Relaxed structures from a DFT study of Ru on Al's site in ScAl7N8 (Cm)

They can include metastable forms and reference structures, such as a clean host or a free molecule. Learned potentials proposed many of the starting structures, and made any amorphous part.

A periodic cell (Al27N32RuSc4, charge -1, net moment 2 μB), relaxed in DD-RSH-CAM:
64
Lattice="-5.0116 6.3218 5.4805 5.0116 6.3218 -5.4805 -5.0257 6.3218 -5.484" pbc="T T T"
Al -0.002 11.054 -8.208
N -0.646 9.482 -7.435
Al -2.521 9.472 -7.328
Al -2.452 12.642 -7.29
N -0.543 12.642 -7.288
Al -5.002 9.442 -5.457
Sc -0.004 9.446 -5.487
N -3.052 9.477 -5.472
N 2.064 9.46 -5.476
N -2.974 12.642 -5.471
Al -5.002 15.842 -5.457
N -3.052 15.807 -5.472
Sc -5.042 12.642 -5.428
Al 2.534 7.874 -4.55
N -5.588 7.932 -4.506
Al -2.45 7.936 -4.487
N -5.611 10.915 -4.541
Al -2.458 11.072 -4.548
N -0.58 11.15 -4.515
Al -2.458 14.212 -4.548
N -5.611 14.369 -4.541
N -5.588 17.353 -4.506
N -0.642 7.997 -4.316
Al -4.981 11.01 -2.791
Al -4.981 14.274 -2.791
N -3.11 4.732 -2.693
Al 0.045 4.741 -2.662
N 1.952 4.757 -2.707
Al -5.013 7.908 -2.728
N -3.11 7.908 -2.693
Al 0.045 7.899 -2.662
N 1.952 7.884 -2.707
N -3.066 11.037 -2.742
Al 0.007 11.077 -2.749
N -3.066 14.247 -2.742
N -5.589 12.642 -2.183
N -5.657 9.481 -1.954
N -0.615 6.32 -1.876
Al -7.427 12.642 -1.929
N -0.618 12.642 -1.92
N -0.527 3.126 -1.788
Al -2.436 3.153 -1.815
Al -2.505 6.32 -1.824
Al -7.532 9.49 -1.848
Al -2.436 9.487 -1.815
N -0.527 9.515 -1.788
Al -2.53 12.642 -1.822
Ru -5.241 12.642 -0.082
Al -4.979 6.32 0.032
N -3.021 6.32 0.033
Sc -5.016 9.517 -0.006
N -2.948 9.502 0.004
Sc -9.91 12.642 -0.029
N -7.762 12.642 -0.019
N -3.019 12.642 -0.001
Al -2.461 4.698 0.938
Al -2.461 7.942 0.938
Al -2.477 11.088 0.93
N -5.591 7.812 0.965
Al -7.462 11.026 0.994
N -5.654 10.966 1.164
N -3.101 4.741 2.741
Al -5.005 7.886 2.732
N -3.101 7.899 2.741

A periodic cell (Al27N32RuSc4, charge +1, net moment 2 μB), relaxed in DD-RSH-CAM:
64
Lattice="-5.0116 6.3218 5.4805 5.0116 6.3218 -5.4805 -5.0257 6.3218 -5.484" pbc="T T T"
Al -0.001 11.061 -8.215
N -0.627 9.484 -7.411
Al -2.513 9.477 -7.33
Al -2.436 12.645 -7.295
N -0.531 12.645 -7.294
Al -5.004 9.454 -5.466
N -3.036 9.471 -5.468
Sc -0.003 9.468 -5.477
N 2.051 9.467 -5.486
N -2.967 12.645 -5.48
Al -5.004 15.835 -5.466
N -3.036 15.818 -5.468
Sc -5.034 12.645 -5.447
Al -2.46 11.082 -4.554
Al -2.46 14.207 -4.554
N -5.603 7.933 -4.523
Al -2.479 7.931 -4.494
Al 2.53 7.895 -4.55
N -5.611 10.934 -4.527
N -0.578 11.144 -4.508
N -5.611 14.355 -4.527
N -5.603 17.357 -4.523
N -0.606 7.817 -4.379
Al -4.956 10.98 -2.803
Al -4.956 14.309 -2.803
N -3.101 4.734 -2.716
Al 0.068 4.768 -2.654
N 1.96 4.757 -2.717
Al -5.012 7.906 -2.735
N -3.101 7.911 -2.715
Al 0.068 7.878 -2.654
N 1.96 7.888 -2.717
N -3.064 11.041 -2.745
Al 0.012 11.082 -2.742
N -3.064 14.248 -2.745
N -5.54 12.645 -2.046
N -0.617 6.323 -1.889
N -5.638 9.483 -1.931
Al -7.464 12.645 -1.938
Al -2.529 12.645 -1.852
N -0.627 12.645 -1.901
Al -2.439 3.162 -1.825
N -0.524 3.154 -1.822
Al -2.509 6.323 -1.83
Al -7.524 9.49 -1.849
Al -2.438 9.483 -1.825
N -0.524 9.491 -1.822
Ru -5.263 12.645 -0.098
Al -4.976 6.323 0.028
N -3.022 6.323 0.023
Sc -5.014 9.5 0.004
N -2.961 9.5 -0.005
Sc -9.895 12.645 -0.028
N -7.739 12.645 -0.037
N -3.147 12.645 -0.014
Al -2.466 4.71 0.929
Al -2.466 7.936 0.929
Al -2.482 11.073 0.931
N -5.589 7.823 0.972
Al -7.491 11.037 0.987
N -5.618 11.15 1.101
N -3.087 4.749 2.741
Al -5 7.885 2.739
N -3.087 7.896 2.741

A periodic cell (Al27N32RuSc4, charge +1), relaxed in DD-RSH-CAM with forces of up to 0.26 eV/Å left:
64
Lattice="-5.0116 6.3218 5.4805 5.0116 6.3218 -5.4805 -5.0257 6.3218 -5.484" pbc="T T T"
Al 0.002 11.054 -8.221
N -0.628 9.481 -7.419
Al -2.515 9.481 -7.329
Al -2.438 12.645 -7.302
N -0.529 12.645 -7.3
Ru -0.268 6.323 -5.484
N 1.891 6.323 -5.471
Al -5.008 9.467 -5.464
N -3.048 9.483 -5.471
Sc 0.023 9.517 -5.498
N 2.074 9.479 -5.482
N -2.969 12.645 -5.486
Al -5.008 15.822 -5.464
N -3.048 15.806 -5.471
Al 2.538 7.893 -4.55
N -5.598 7.948 -4.52
Al -2.499 7.94 -4.508
N -5.604 10.961 -4.516
Al -2.469 11.086 -4.548
N -0.585 11.156 -4.501
Al -2.469 14.203 -4.548
N -5.604 14.328 -4.516
N -5.598 17.341 -4.52
N -0.607 7.876 -4.446
Al -4.957 11.002 -2.782
Al -4.957 14.287 -2.782
N -3.097 4.725 -2.721
Al 0.071 4.757 -2.685
N 1.957 4.756 -2.725
Al -5.009 7.913 -2.741
N -3.097 7.92 -2.721
Al 0.071 7.888 -2.685
N 1.957 7.889 -2.725
N -3.066 11.044 -2.734
Al 0.012 11.087 -2.736
N -3.066 14.245 -2.734
N -0.621 6.323 -1.939
N -5.64 9.487 -1.938
Al -7.462 12.645 -1.909
N -5.552 12.645 -1.947
N -0.629 12.645 -1.898
Al -2.43 3.16 -1.826
N -0.52 3.163 -1.829
Al -2.515 6.323 -1.85
Al -7.527 9.486 -1.848
Al -2.43 9.485 -1.826
N -0.52 9.482 -1.829
Al -2.533 12.645 -1.83
Al -4.978 6.323 0.028
N -3.021 6.323 0.01
Sc -0.008 6.323 0.005
Sc -4.988 9.45 -0.018
N -2.938 9.489 -0.002
Sc -9.915 12.645 -0.023
N -7.771 12.645 -0.014
Al -2.458 4.724 0.938
Al -2.458 7.921 0.938
Al -2.473 11.075 0.93
N -5.597 7.812 0.98
Al -7.51 11.027 0.972
N -5.619 11.091 1.034
N -3.087 4.75 2.748
Al -5 7.88 2.745
N -3.087 7.896 2.748

A periodic cell (Al27N32RuSc4, net moment 3 μB), relaxed in DD-RSH-CAM:
64
Lattice="-5.0116 6.3218 5.4805 5.0116 6.3218 -5.4805 -5.0257 6.3218 -5.484" pbc="T T T"
Al -0.004 11.056 -8.211
N -0.641 9.482 -7.424
Al -2.521 9.474 -7.327
Al -2.448 12.642 -7.293
N -0.54 12.642 -7.288
Al -5.008 9.447 -5.457
N -3.051 9.476 -5.469
Sc -0.004 9.469 -5.482
N 2.059 9.466 -5.479
N -2.973 12.642 -5.475
Al -5.008 15.837 -5.457
N -3.051 15.809 -5.469
Sc -5.04 12.642 -5.447
N -5.601 7.927 -4.513
Al -2.454 7.945 -4.487
Al 2.529 7.89 -4.547
N -5.612 10.929 -4.53
Al -2.462 11.077 -4.549
N -0.583 11.153 -4.503
Al -2.462 14.207 -4.549
N -5.612 14.355 -4.53
N -5.601 17.357 -4.513
N -0.621 7.947 -4.346
Al -4.973 10.995 -2.792
Al -4.973 14.289 -2.792
N -3.108 4.73 -2.705
Al 0.051 4.744 -2.662
N 1.953 4.755 -2.712
Al -5.016 7.906 -2.73
N -3.108 7.91 -2.705
Al 0.051 7.897 -2.662
N 1.953 7.885 -2.712
N -3.068 11.039 -2.74
Al 0.007 11.079 -2.739
N -3.068 14.245 -2.74
N -5.558 12.642 -2.1
N -0.618 6.32 -1.892
N -5.653 9.481 -1.944
Al -7.446 12.642 -1.931
N -0.623 12.642 -1.895
N -0.527 3.134 -1.796
Al -2.438 3.156 -1.818
Al -2.509 6.32 -1.83
Al -7.532 9.488 -1.846
Al -2.438 9.484 -1.818
N -0.527 9.506 -1.796
Al -2.525 12.642 -1.841
Ru -5.224 12.642 -0.089
Al -4.98 6.32 0.033
N -3.024 6.32 0.027
Sc -5.015 9.493 -0.001
N -2.953 9.496 0.001
Sc -9.886 12.642 -0.019
N -7.731 12.642 -0.021
N -3.102 12.642 -0.005
Al -2.464 4.706 0.935
Al -2.464 7.935 0.935
Al -2.483 11.072 0.934
N -5.595 7.809 0.977
Al -7.465 11.017 0.993
N -5.633 11.015 1.135
N -3.095 4.747 2.744
Al -5.005 7.883 2.742
N -3.095 7.893 2.744

A periodic cell (Al27N32RuSc4, net moment 1 μB), relaxed in DD-RSH-CAM with forces of up to 0.14 eV/Å left:
64
Lattice="-5.0116 6.3218 5.4805 5.0116 6.3218 -5.4805 -5.0257 6.3218 -5.484" pbc="T T T"
Al -0.002 11.053 -8.207
N -0.633 9.476 -7.415
Al -2.516 9.475 -7.325
Al -2.443 12.642 -7.292
N -0.537 12.642 -7.288
Al -5.002 9.447 -5.461
N -3.042 9.471 -5.464
Sc -0.002 9.46 -5.475
N 2.056 9.462 -5.476
N -2.968 12.642 -5.473
Al -5.002 15.837 -5.462
N -3.042 15.813 -5.464
Sc -5.037 12.642 -5.434
N -5.596 7.936 -4.509
Al -2.467 7.923 -4.487
Al 2.532 7.876 -4.547
N -5.613 10.924 -4.532
Al -2.462 11.076 -4.546
N -0.58 11.145 -4.509
Al -2.462 14.208 -4.546
N -5.613 14.36 -4.532
N -5.596 17.348 -4.509
N -0.619 7.882 -4.359
Al -4.967 11.001 -2.798
Al -4.967 14.283 -2.798
N -3.107 4.73 -2.701
Al 0.054 4.76 -2.662
N 1.955 4.756 -2.709
Al -5.013 7.909 -2.727
N -3.107 7.91 -2.701
Al 0.054 7.88 -2.662
N 1.955 7.884 -2.709
N -3.066 11.037 -2.74
Al 0.009 11.079 -2.741
N -3.066 14.247 -2.74
N -5.571 12.642 -2.111
N -0.617 6.32 -1.875
N -5.645 9.486 -1.935
Al -7.446 12.642 -1.933
N -0.622 12.642 -1.911
N -0.527 3.144 -1.809
Al -2.439 3.156 -1.817
Al -2.509 6.32 -1.826
Al -7.528 9.487 -1.844
Al -2.439 9.484 -1.817
N -0.527 9.497 -1.809
Al -2.531 12.642 -1.831
Ru -5.271 12.642 -0.087
Al -4.977 6.32 0.031
N -3.023 6.32 0.029
Sc -5.014 9.503 0.005
N -2.956 9.501 0.004
Sc -9.913 12.642 -0.025
N -7.767 12.642 -0.029
N -3.078 12.642 -0.007
Al -2.466 4.705 0.937
Al -2.466 7.936 0.937
Al -2.479 11.086 0.933
N -5.592 7.818 0.972
Al -7.479 11.04 0.993
N -5.63 11.08 1.121
N -3.096 4.739 2.744
Al -5.002 7.883 2.739
N -3.096 7.901 2.744
